[LDA on rescaled PBEsol geometries] cubic TiN in Fm-3m, close-packed ledge of type B (triangular microfacet) on the (111) surface, Ti-terminated,, unreconstructed single-layer step, (332) vicinal, 13.8 Å terraces, lowest-energy PBEsol edge termination at midway chemical potentials, least-coordinated atom Ti with 3 neighbours, 0.67 excess N atoms per period relative to bulk and terraces (remark: such dipoles came out smaller than the few measured ones): electric dipole moment of one repeat length of step (positive for work function change ΔΦ < 0) = 0.384 D